Crystal & Functional & Remark & Thermodynamic threshold (T = 0 K) [eV] \\
\hline
gas-phase ion-pair formation e⁻ + InCl2(OMe) → InCl(OMe)⁺ + Cl⁻ + e⁻ & ωB97M-V//ωB97X-D3(BJ) & not checked against measurements & 7.92 \\
gas-phase reaction e + WH4 → WH3 + H⁺ + 2e & PBE0-D3(BJ)//ωB97X-D3(BJ) & not checked against measurements & 16.46 \\